First-principles data

LuO(OH) (Pmn21) by hybrid DFT (HSE06) → computed band gap 5.58 eV
Hg2SiSe4 (I-4) by hybrid DFT (HSE06) → computed band gap 1.66 eV
PdPt2Cl6 (C2/m) by HSE06 with spin-orbit coupling → computed band gap 1.74 eV
ScAgSn (F-43m) by DFT (r2SCAN) → computed band gap 0.00 eV
HSi2O3Br (P1) by hybrid DFT (HSE06) → computed band gap 7.19 eV
Ca2MgH4Te (P4/mmm) by hybrid DFT (HSE06) → computed band gap 0.33 eV
Cs2BaSnI6 (P4/mmm) by HSEsol → computed band gap 1.96 eV
β-K2AgF4 by hybrid DFT (HSE06) → computed band gap 3.00 eV